{"compound": "La6NiRhIn2", "space_group": "P-1", "method": "r2SCAN", "mean Bader charge (La) [e]": 1.17, "mean Bader charge (Ni) [e]": -1.52, "mean Bader charge (Rh) [e]": -1.68, "mean Bader charge (In) [e]": -1.90}
{"compound": "CsAg2Sc3Te6", "space_group": "C2/m, no. 12", "method": "r²SCAN+rVV10", "electrons per atom (filled shells, Te 5s)": 1.8, "band centre from the valence band top (filled shells, Te 5s) [eV]": -11.14, "electrons per atom (filled shells, Te 5p)": 4.7, "band centre from the valence band top (filled shells, Te 5p) [eV]": -2.59}
{"compound": "CaSnAs", "space_group": "P4/nmm, no. 129", "method": "r²SCAN+rVV10", "formation energy [eV per atom]": -0.9}
{"compound": "C13H13NO2S", "space_group": "P-1, no. 2", "method": "r²SCAN+rVV10", "hole mass (at 8° from the normal to the ab plane) [m_e]": 14, "hole mass (at 17° from the normal to the bc plane) [m_e]": 44}
{"compound": "KTcF5", "space_group": "C2/c, no. 15", "method": "r2SCAN", "electron effective mass [electron masses]": 1.30}
{"compound": "Hf3Pd2ZnAl3", "space_group": "P-62m, no. 189", "method": "r2SCAN", "mean Bader charge (Hf) [e]": 1.59, "mean Bader charge (Pd) [e]": -2.56, "mean Bader charge (Zn) [e]": -2.47, "mean Bader charge (Al) [e]": 0.94}
{"compound": "La2SbO2", "space_group": "I4/mmm", "method": "r2SCAN", "wavelength (dip in reflectance) [nm]": 570, "reflectance (dip in reflectance) [%]": 8}
{"compound": "IrO(PO4)", "space_group": "C2/c", "method": "r2SCAN", "mean Bader basin volume (Ir) [Å³]": 11.2, "mean Bader basin volume (P) [Å³]": 2.8, "mean Bader basin volume (O) [Å³]": 13.9}